Computed values

CuMg$_2$GaSe$_4$ [I$\bar{4}$2m, tetragonal], gallium-on-magnesium antisite (GaMg), in the growth that favours it most | r²SCAN with HSE06 band edges (remark: further charges may be stable) | defect formation energy E^f for a mid-gap Fermi level 0.08 eV
scandium sesquiselenide [C2/m, monoclinic], missing selenium atom (VSe), site 4i at 0.26 0 0.75, in the growth that favours it most | r²SCAN with HSE06 band edges (remark: further charges may be stable) | defect formation energy E^f for a mid-gap Fermi level 0.86 eV
ErBi$_2$O$_4$Cl [P4/mmm, tetragonal], bismuth-on-erbium antisite (BiEr), in the growth that favours it most | r²SCAN with HSE06 band edges (remark: further charges may be stable) | defect formation energy E^f for a mid-gap Fermi level -0.04 eV
Ba$_2$InSbSe$_5$ [Cmc2$_1$, orthorhombic], tin replacing indium (SnIn), in the growth that favours it most | r²SCAN+rVV10 with HSE06 band edges (remark: further charges may be stable; By its imaginary polar vibration the perfect crystal would distort at 0 K, and these numbers are for the undistorted form) | defect formation energy E^f for a mid-gap Fermi level 0.09 eV
Ag$_4$CdSi$_2$S$_7$ [Cc, monoclinic], sulfur-on-cadmium antisite (SCd), in the growth that favours it most | r²SCAN with HSE06 band edges (remark: further charges may be stable) | defect formation energy E^f for a mid-gap Fermi level 0.93 eV
monoclinic sodium metathioantimonite, sodium interstitial (Na$_\text{i}$), in the growth that favours it most | r²SCAN with HSE06 band edges (remark: further charges may be stable) | defect formation energy E^f for a mid-gap Fermi level 1.24 eV
YScSe$_3$ [C2/m, monoclinic], zirconium replacing yttrium (ZrY), in the growth that favours it most | r²SCAN+rVV10 with HSE06 band edges | defect formation energy E^f for a mid-gap Fermi level -0.36 eV
ordered GaAs$_{0.25}$P$_{0.75}$ [P$\bar{4}$3m, cubic], missing arsenic atom (VAs), in the growth that favours it most | r²SCAN with HSE06 band edges (remark: further charges may be stable) | defect formation energy E^f for a mid-gap Fermi level 2.88 eV
Cu2CdSiSe3S [Cm], N on Se's site, site 4b at 0.13 0.22 0.75, in the growth that favours it most | r²SCAN with HSE06 band edges (remark: further charges may be stable) | defect formation energy E^f for a mid-gap Fermi level 2.72 eV
sapphire (aluminum(III) oxide), zinc interstitial (Zn$_\text{i}$), in the growth that favours it most | r²SCAN with HSE06 band edges (remark: further charges may be stable) | defect formation energy E^f for a mid-gap Fermi level 5.42 eV
SrZn$_2$Sb$_2$ [P$\bar{3}$m1, trigonal], lithium replacing zinc (LiZn), in the growth that favours it most | r²SCAN+rVV10 with HSE06 band edges | defect formation energy E^f for a mid-gap Fermi level -0.26 eV
rock-salt lead monoselenide [Fm$\bar{3}$m, cubic], missing selenium atom (VSe), in the growth that favours it most | r²SCAN+rVV10 with HSE06 band edges (remark: further charges may be stable) | defect formation energy E^f for a mid-gap Fermi level 0.98 eV
Sr$_3$ScP$_3$ [P2$_1$/c, monoclinic], missing scandium atom (VSc), in the growth that favours it most | r²SCAN+rVV10 with HSE06 band edges (remark: further charges may be stable) | defect formation energy E^f for a mid-gap Fermi level 3.01 eV
forsterite (Mg2SiO4) [Pnma], Mg vacancy, site 4a at 0 0 0, in the growth that favours it most | r²SCAN with HSE06 band edges (remark: further charges may be stable) | defect formation energy E^f for a mid-gap Fermi level 1.43 eV
Mg$_2$ZnSeS$_2$ [Cmc2$_1$, orthorhombic], nitrogen replacing selenium (NSe), in the growth that favours it most | r²SCAN with HSE06 band edges (remark: further charges may be stable) | defect formation energy E^f for a mid-gap Fermi level 1.91 eV
Al$_2$GeO$_4$F$_2$ [Pnma, orthorhombic], oxygen-on-fluorine antisite (OF), in the growth that favours it most | r²SCAN with HSE06 band edges (remark: further charges may be stable) | defect formation energy E^f for a mid-gap Fermi level 1.35 eV
Cu$_3$In$_2$GaSe$_6$ [C2, monoclinic], magnesium replacing indium (MgIn), site 2a at 0 0.5 0, in the growth that favours it most | r²SCAN with HSE06 band edges | defect formation energy E^f for a mid-gap Fermi level 0.24 eV
wurtzite GaP [P63mc], Si on Ga's site, in the growth that favours it most | r²SCAN with HSE06 band edges (remark: further charges may be stable) | defect formation energy E^f for a mid-gap Fermi level 0.34 eV
Cs$_2$RbGe$_2$Br$_7$ [C2/m, monoclinic], missing rubidium atom (VRb), in equilibrium with the phases into which the crystal would decompose | r²SCAN+rVV10 with HSE06 band edges | defect formation energy E^f for a mid-gap Fermi level 0.09 eV
Mg$_2$B$_{24}$C [P$\bar{4}$n2, tetragonal], hydrogen interstitial (H$_\text{i}$), in the growth that favours it most | r²SCAN with HSE06 band edges | defect formation energy E^f for a mid-gap Fermi level 2.38 eV
HgZn$_2$Se$_3$ [Cc, monoclinic], missing selenium atom (VSe), site 4a at 0.14 0.09 0.4, in the growth that favours it most | r²SCAN+rVV10 with HSE06 band edges | defect formation energy E^f for a mid-gap Fermi level 1.58 eV
FeAsS [P21/c], Cl on S's site, in the growth that favours it most | r²SCAN with HSE06 band edges | defect formation energy E^f for a mid-gap Fermi level 1.73 eV
ordered ZnTe$_{0.8}$S$_{0.2}$ [Imm2, orthorhombic], sulfur interstitial (S$_\text{i}$), in the growth that favours it most | r²SCAN+rVV10 with HSE06 band edges (remark: further charges may be stable) | defect formation energy E^f for a mid-gap Fermi level 1.82 eV
Rb$_2$GeS$_3$ [C2/m, monoclinic], fluorine replacing sulfur (FS), site 4i at 0.39 0 0.59, in the growth that favours it most | r²SCAN+rVV10 with HSE06 band edges | defect formation energy E^f for a mid-gap Fermi level 0.75 eV
Ag2InGaTe4 [I-4], Sn on In's site, in the growth that favours it most | r²SCAN+rVV10 with HSE06 band edges | defect formation energy E^f for a mid-gap Fermi level 0.57 eV
BaZn$_3$Sn$_4$O$_{12}$ [Im$\bar{3}$, cubic], dysprosium replacing barium (DyBa), in the growth that favours it most | r²SCAN with HSE06 band edges | defect formation energy E^f for a mid-gap Fermi level -1.25 eV
ordered Mg$_{0.75}$Hg$_{0.25}$Te [P$\bar{4}$3m, cubic], lithium replacing magnesium (LiMg), in the growth that favours it most | r²SCAN+rVV10 with HSE06 band edges | defect formation energy E^f for a mid-gap Fermi level 0.43 eV
black phosphorus (P), substitutional carbon impurity (CP), in the growth that favours it most | r²SCAN+rVV10 with HSE06 band edges | defect formation energy E^f for a mid-gap Fermi level 1.71 eV
rubidium cadmium trichloride [Pnma, orthorhombic], barium replacing rubidium (BaRb), in the growth that favours it most | r²SCAN+rVV10 with HSE06 band edges (remark: further charges may be stable) | defect formation energy E^f for a mid-gap Fermi level -0.57 eV
lithium metatantalate [Pnma, orthorhombic], nickel replacing lithium (NiLi), in the growth that favours it most | r²SCAN with HSE06 band edges (remark: further charges may be stable) | defect formation energy E^f for a mid-gap Fermi level -0.55 eV
Na8GeAs4 [Fd-3m], interstitial As, in the growth that favours it most | r²SCAN with HSE06 band edges | defect formation energy E^f for a mid-gap Fermi level 0.90 eV
ordered Mg$_{0.125}$Cd$_{0.875}$Te [F$\bar{4}$3m, cubic], cadmium-on-tellurium antisite (CdTe), site 16e at 0.62 0.62 0.62, in the growth that favours it most | r²SCAN+rVV10 with HSE06 band edges | defect formation energy E^f for a mid-gap Fermi level 1.98 eV